DFT results

## near-interface O vacancy in HfO2/Ge(001), 0.4 Å into the amorphous HfO2 from interface 1, the upper (001) face of Ge against HfO2, at a site bonded to 2 Ge + 1 Hf
DFT-HSE06 results
remark: one site in one model; shallow levels aren't counted
thermodynamically stable charge state across the entire band gap of Ge: 0.00 e

## Ge dangling bond (backed by three O) after F addition, near the GeO2/Ge(001) interface, depth in a-GeO2 = 3.6 Å, relative to interface 2
DFT-HSE06 results
remark: one site in one model; shallow levels aren't counted; a lower structure may be missing
thermodynamically stable charge state across the entire band gap of Ge: 0.00 e